Simulation summary

Task: estimate the Boltzmann equation in r2SCAN+rVV10 result for orthorhombic PbSc2S4 (space group Pnma, No. 62) (temperature: 300).
Answer: directionally averaged lattice thermal conductivity κ_L at 300 K from the r2SCAN phonon BTE 1.13 W m⁻¹ K⁻¹, lowest directional κ_L at 300 K (r2SCAN, phonon BTE) 0.67 W m⁻¹ K⁻¹, κ_ph anisotropy ratio (max/min, 300 K, r2SCAN-BTE) 2.93, average frequency-normalised phonon broadening at 300 K from r2SCAN including dispersion interactions 5.3 % and relative coherence contribution to the lattice thermal conductivity at 300 K (dispersion-corrected r2SCAN) 33 %

Q: What does HSE06 hybrid DFT give for tetragonal PbCdF4 (space group P4/mmm, No. 123)?
A: The calculated VBM–CBM gap is 4.57 eV.

Q: What does r2SCAN meta-GGA give for tetragonal KPdH4 (space group P4/mmm, No. 123)?
A: The calculated VBM–CBM gap is 0.00 eV.

Q: What does r2SCAN meta-GGA give for CaFe4Sb12 (space group Im-3)?
A: The magnetic moment is 0.00 μB per atom.